DFT results

O⁻ production by DEA to gas-phase CoOBr2 with CoBr2 as the neutral fragment / CCSD(T)//ωB97X-D3(BJ) (remark: not checked against measurements; some of this molecule's thresholds have a large triples correction) / thermochemical threshold Eth(0 K) 0.71 eV
bond-switching model of amorphous SiO2 at normal density, one H2O molecule, one amorphous cell, at its Si8O8 ring bottleneck, nearest atom 2.4 Å from the center in the gas-free matrix, minimum penetrant–matrix distance H–O 1.85 Å / r2SCAN+rVV10 (remark: the glass is a bond-switching model) / hop length d over the migration barrier 4.0 Å / greatest start-to-end displacement of an atom of the glass matrix in the activated hop 0.3 Å / single-hop migration barrier from the shallower site (coarser settings) 0.23 eV / energy barrier for that single jump from its lower-energy side at coarser settings 0.33 eV
β-Ga2O3 (C2/m), Mn on Ga's site, on the Ga site with 6 O neighbours at a mean 2.00 Å, net spin 3 μB at charge +1 and 4 μB at charge 0 / DFT-HSE06 (remark: from an extrapolated curve; such barriers missed their lab check, and real ones can be far lower) / electron capture barrier Eb (classical, CCD, initial charge state q = +1) 0.12 eV
Ge(111) surface with each topmost Ge atom bonded to one H atom, etch step (*Ge)SiI3 + I2(g) → *GeI + SiI4(g) (I2 breaking the last Si-Ge back bond), in-plane cell area of 1.25 nm² / transition-state theory on RPBE//r2SCAN+rVV10 (remark: r2SCAN+rVV10 missed its lab check on barriers; a lower path may exist) / log₁₀ of the barrier-crossing rate (s⁻¹ per free site) from the gas phase at 25 °C and 1 Torr -24.5 / log₁₀ of the barrier-crossing rate (s⁻¹ per free site) from the gas phase at 250 °C and 1 Torr -13.2 / log₁₀ of the barrier-crossing rate (s⁻¹ per free site) from the gas phase at 600 °C and 1 Torr -7.0
step in which adsorbed Al(CH3)2Cl2 and adsorbed Rh(PF3)2 react to give adsorbed Rh(CH3)(PF3)2 and adsorbed Al(CH3)Cl2 on Al/Rh-terminated RhAl(110) / RPBE//rev-vdW-DF2 (remark: this method puts whole depositions too far uphill) / ΔE_rxn (species adsorbed separately) 0.33 eV
the gas-phase reaction AlHCl2 → AlCl2 + H / r2SCAN+rVV10//PBE0-D3(BJ) (remark: not checked against measurements) / ΔH_rxn at 298 K 333.8 kJ/mol
a-HfO2 functionalized with OH at 6.7 groups/nm², F atom (bonded to Cl; one of 2 alike) of intact adsorbed ClF3, coverage = 0.84/nm2 / r2SCAN+rVV10 (remark: one small patch, and a learned potential made the glass; at best metastable, as a reacted form is lower) / length of the F–Cl bond 1.75 Å / height h above the top non-H atom of the adsorbate-free slab 1.0 Å
barium-doped Hf0.5Zr0.5O2, monoclinic P21/c polymorph, 6.25% cation-site substitution, 3.12% of O sites vacant as compensation, on a (001) polar-phase template at +2% epitaxial strain, in its own energetically favored orientation, one Hf15Zr15Ba2O62 quasirandom configuration / r2SCAN+rVV10 / effective coordination of Ba atoms 5.7 / average bond distance of Ba to its bonded neighbors 2.546 Å / effective coordination of Hf atoms 6.5 / average bond distance of Hf to its bonded neighbors 2.117 Å / effective coordination of Zr atoms 6.4 / average bond distance of Zr to its bonded neighbors 2.131 Å
CH3C(C)CH2/Ir(111) / optB88-vdW//rev-vdW-DF2 (remark: the same calculation in rev-vdW-DF2 missed its lab check) / ΔEf [CH4(g)/H2(g) reference] 2.75 eV
bare molybdenum(110), reaction MoO2(acac)2 → C10H13MoO6* + H* (by C-H scission; MoO2(acac)2 = bis(acetylacetonato)dioxomolybdenum) at a full inhibitor layer of acetylacetone (enol) (bound by Hacac → C5H7O2* + ½ H2; 3.3 per nm²), surface cell area 1.54 nm², p = 10 Pa / transition-state theory on r2SCAN+rVV10 (remark: not checked against measurements; a product has no bond to the surface, and might desorb; an unconfirmed saddle; with estimated vibrations) / log10(r_net / s⁻¹) per site at 150 °C, competing reactions neglected -19.5 / log10(r_net / s⁻¹) per site at 250 °C, competing reactions neglected -16.8 / log10(r_net / s⁻¹) per site at 350 °C, competing reactions neglected -14.9
bixbyite In2O3, boron in an interstitial position (B_i), q = +3, no scattering by free electrons or holes / r2SCAN + T-matrix and Boltzmann transport (remark: this method missed its lab check on dopants that give free carriers; the defect's scattering is probably a little low) / n_defect for a 10% reduction in κL at 300 K 2.4e+19 cm^-3 / n_defect for a 50% reduction in κL at 300 K 4.3e+20 cm^-3
vacancy-compensated Ba-doped Pca2₁ ZrO2, Ba on 6.25% of cation sites and vacancies on 3.12% of O sites, film orientation (001), -2% biaxial strain, Zr30Ba2O62 simulation cell, one quasi-random structure / DFT (LDA) (remark: not checked against measurements) / a-axis length 5.149 Å / b-axis lattice constant 4.911 Å / c-axis length 5.161 Å
amorphous In-Ga-Zn oxide (In:Ga:Zn = 2:1:2), In atom (bonded to 6 O; 3.20 Å from the defect) at an O vacancy holding one H (charge +1; as H on metal; the missing O was bonded to 2 Ga and 1 Zn; nearest metals Ga at 1.8 Å, Zn at 2.1 Å, Ga at 2.3 Å, Zn at 2.9 Å and In at 3.2 Å) / HSE06 on r2SCAN geometries (remark: such values missed their lab check, which had only other elements; a learned potential made the glass) / ¹¹⁵In quadrupolar coupling constant C_Q -283 MHz
gaseous HCNH, name: iminomethyl radical / ωB97M-V//ωB97X-D3(BJ) / ΔE_relax (cation, neutral geometry → cation geometry) -1.86 eV
amorphous In-Ga-Zn oxide (In:Ga:Zn = 3:1:2), O atom (bonded to 4 In; 3.24 Å from the defect) at an O vacancy holding two H (charge 0; as two H on metals; the missing O was bonded to 2 In, 1 Ga and 1 Zn; nearest metals In at 2.1 Å, In at 2.1 Å, Ga at 2.3 Å, Zn at 2.8 Å and Ga at 3.3 Å) / DFT-r2SCAN (remark: not checked against measurements; a learned potential made the glass; includes a lasting rearrangement of the glass; with the core hole its sign may differ) / O 1s XPS binding energy shift (initial-state approximation) referenced to the mean of all O sites in the defect-free film 0.12 eV / change in the atom's initial-state O 1s binding energy on introducing the defect 0.02 eV
amorphous multicomponent oxide with In, Ga and Zn cations in a mole ratio of 5:1:6, O atom (bonded to 2 In and 1 Zn; 2.64 Å from the defect) at an O vacancy (charge 0; the missing O was bonded to 2 In and 2 Zn; nearest metals In at 1.6 Å, Zn at 1.8 Å, Zn at 2.1 Å, In at 2.3 Å and Ga at 3.7 Å) / DFT-r2SCAN (remark: such values missed their lab check; a learned potential made the glass) / ¹⁷O C_Q 5.42 MHz / ηQ 0.56
HfCo3B2 (hafnium cobalt boride) (P6/mmm), DFT-r2SCAN optimised crystal structure / PBEsol + Boltzmann transport with a constant mean free path (remark: the same calculation in r2SCAN missed its lab check; the lattice has imaginary phonons at 295 K in one or more functionals; so anisotropic that a polycrystal's value can lie far from the mean) / initial slope dρ_H/dB of the ordinary Hall resistivity for B ∥ a at 295 K (negative if electron-like) 0.736 ×10⁻¹⁰ m³/C / 295 K low-field ordinary Hall coefficient (B along c, electrons negative, holes positive) -3.08 ×10⁻¹⁰ m³/C / directionally averaged low-field Hall coefficient R0 at T = 295 K -0.538 ×10⁻¹⁰ m³/C
bare tungsten(110), reaction Mo(PhEt)2 → C16H19Mo* + H* (by C-H scission; Mo(PhEt)2 = bis(ethylbenzene)molybdenum) at a full inhibitor layer of ethanol (bound by EtOH → C2H5O* + ½ H2; 6.7 per nm²), less one molecule per cell,, surface cell area 1.48 nm², p = 10 Pa / transition-state theory on rev-vdW-DF2//r2SCAN+rVV10 (remark: not checked against measurements; an unconfirmed saddle; the inhibitors move aside, over an unknown barrier; the reference layer relaxed to a lower form; with estimated vibrations) / Arrhenius activation energy at 250 °C, relative to the adsorbed state 1.15 eV / lg(k/s⁻¹) for the reaction starting from the adsorbed state, 250 °C 0.6 / log10 kr (reverse reaction, kr in s⁻¹) at 250 °C 3.4 / log10 of the fraction of impinging molecules that react at 250 °C -14.9
the aqueous oxidation of the Ga-As bond of GaCl2(H2O)-AsH2 (a cluster model of GaAs) by H2O2, 3 further explicit waters, etchant at 1 mol/L, multistep oxidation / r2SCAN-D4/SMD//B3LYP-D4 (remark: this method missed its lab check; B3LYP-D4 and ωB97M-V disagree, so the saddle may be misplaced; the metal has fewer neighbors than in many solids, so may react far more easily than its film; the metal may hold too few waters; ωB97M-V's barriers on metals are below measured ones) / Gibbs free energy barrier at 25 °C (largest rise from the reactants or any preceding minimum) 43.2 kJ/mol / per-bond log10 TST rate (rate in s⁻¹) for 1 M etchant at T = 25 °C 5.2
OSG network (SiCOH) of composition Si22C22O33H66 with as many CH3 groups as silicon atoms, one H2 molecule, guest in the most stable position of one cell, its centre 2.37 Å from the nearest atom of the empty glass, nearest guest–host pair H–H at 2.50 Å / r2SCAN+rVV10 (remark: not checked against measurements; the glass is a bond-switching model) / ΔE_sol (free gas → dissolved state, negative if exothermic) -0.08 eV / zero-point correction to the dissolution energy 0.06 eV
the gas-phase silylation IrCl(CO)3 + SiH4 → Ir(SiH3)(CO)3 + HCl / ωB97X-D3(BJ) / new Ir–Si bond length in the first product 2.44 Å / Mayer bond order of the first product's new iridium–silicon bond 0.73 / Hirshfeld atomic charge of iridium in product 1 -0.10 e / length of the newly formed H–Cl bond in the second product 1.28 Å / Mayer bond order of the second product's new hydrogen–chlorine bond 0.99
the reaction HCN* → CH* + N* on Co(0001) / r2SCAN+rVV10//rev-vdW-DF2 (remark: not checked against measurements) / ΔE_rxn (species adsorbed separately) 0.79 eV
substitutional Cl at the O site in a-InGaZnO with In:Ga:Zn = 1:1:4, originally four-coordinate O site, 1.84 Å to Ga, 1.99 Å to Zn, 2.18 Å to In, 2.25 Å to Zn, Fermi level at the bottom of the conduction band, ½Cl2 and ½O2 as references / DFT-r2SCAN (remark: a learned potential made the glass; not checked against measurements; one site in one model) / energy of formation for charge state +1 1.72 eV
PtAl2 intermetallic (Fm-3m), fluorite structure, uniaxial tension along [110], all other stress components relaxed / DFT-r2SCAN / deformation energy ΔE at 1% strain in tension 0.7 meV/atom / deformation energy ΔE at 2.5% strain in tension 4.5 meV/atom / deformation energy ΔE at 5% strain in tension 18.9 meV/atom / deformation energy ΔE at 7.5% strain in tension 43.8 meV/atom / deformation energy ΔE at 10% strain in tension 78.9 meV/atom / deformation energy ΔE at 12.5% strain in tension 122.7 meV/atom
BPSG oxide with atomic ratios B/Si = 3/14 and P/Si = 2/14 (simulation cell Si28B6P4O75), one CH4 molecule, lowest-energy site in one cell, centered 2.91 Å from the nearest atom of the pristine glass, shortest contact H–O 2.40 Å / r2SCAN on r2SCAN+rVV10 geometries (remark: not checked against measurements; the glass is a bond-switching model) / ΔE_sol (free gas → dissolved state, negative if exothermic) -0.04 eV
amorphous Ga-Zn-O with Ga:Zn = 2:1, O atom (bonded to 2 Ga and 2 Zn; to 2 Ga and 1 Zn without the defect; 3.72 Å from the defect) at interstitial H (charge +1; as a hydroxyl; nearest metals Zn at 2.3 Å, Ga at 2.4 Å, Zn at 2.6 Å, Zn at 2.8 Å and Ga at 3.1 Å) / HSE06 on r2SCAN geometries (remark: such values missed their lab check; a learned potential made the glass) / ¹⁷O C_Q -4.19 MHz
polar o-ZrO2 with 6.25% of the cations replaced by Ce, stress-free, single Zr30Ce2O64 special quasirandom structure, collective polarization reversal through the Pbcm intermediate with oxygen crossing the cation planes / HSE06 on r2SCAN+rVV10 geometries (remark: not checked against measurements) / ferroelectric switching barrier 162.8 meV per formula unit
breakup of the free negative ion AlCl(NCO)⁻ into Al(NCO) and Cl⁻ fragments / ωB97M-V//ωB97X-D3(BJ) (remark: not checked against measurements) / dissociation energy (T = 0 K) 1.76 eV
Au lattice-matched in-plane to an Al(111) substrate / RPBE (remark: the same calculation in r2SCAN+rVV10 missed its lab check on wetting) / layer 1 addition energy per atom, relative to the equilibrium bulk metal (negative: wets) -0.40 eV / ΔEf (ML 2) per atom vs. unstrained bulk metal -0.02 eV / ΔEf (ML 3) per atom vs. unstrained bulk metal 0.05 eV / change in surface free energy from the first ML at 0 K, with the metal chemical potential set to the bulk metal -0.89 J/m^2 / first-layer binding energy per atom with respect to isolated gas-phase atoms (positive if bound) 2.86 eV / energy change per atom on swapping the first monolayer with the substrate's outermost layer 0.08 eV
Ru(CO)4 adsorbed on Al-terminated RuAl(100) precovered with 3.7 C2H5 per nm², 1.07 nm² cell / rev-vdW-DF2 (remark: it may split as it lands) / minimum adsorbate–surface Ru–Al distance 2.59 Å / minimum adsorbate–surface C–Ru distance 2.03 Å / minimum adsorbate–surface C–Al distance 2.15 Å / minimum adsorbate–surface O–Al distance 1.88 Å / longest intra-adsorbate Ru-C bond length 2.24 Å / longest intra-adsorbate C-O bond length 1.32 Å
InGaZnO4 quenched into the amorphous state at 270 K ps⁻¹, O atom (bonded to 1 In and 2 Zn; 3.49 Å from the defect) at interstitial H (charge +1; as a hydroxyl; nearest metals In at 2.4 Å, In at 2.6 Å, Zn at 2.8 Å, Zn at 2.8 Å and Ga at 2.8 Å) / DFT-r2SCAN (remark: not checked against measurements; a learned potential made the glass; without the cell's charged background, about 0.2 eV higher per unit of positive charge; with the core hole its sign may differ) / O 1s XPS binding energy shift (initial-state approximation) referenced to the mean of all O sites in the defect-free film -0.38 eV / change in the atom's initial-state O 1s binding energy on introducing the defect 0.16 eV
lone Co atom adsorbed on H-covered Si(100)-2×1 (two H per dimer, one on each Si atom) / DFT-PBEsol (remark: the same calculation in r2SCAN+rVV10 missed its lab check on barriers; it lies within the top layers, so is no ordinary adatom) / adatom migration barrier for hopping in the most favourable direction 1.875 eV